Calculated properties

Task: estimate the r2SCAN+U result for HfEuSi2O7 in #5.
Answer: Curie temperature 0.48 K, mean-field estimate of the ordering temperature 0.61 K, paramagnetic Curie–Weiss temperature 0.61 K, magnon band width 0.064 meV, D_sw 0.25 meV Å² and micromagnetic exchange stiffness 0.01 pJ/m

Task: estimate the r2SCAN result for SrMgIrO6 in P312.
Answer: Curie temperature 81 K, mean-field estimate of the ordering temperature 192 K, magnon band width 210 meV, D_sw 134 meV Å² and micromagnetic exchange stiffness 0.43 pJ/m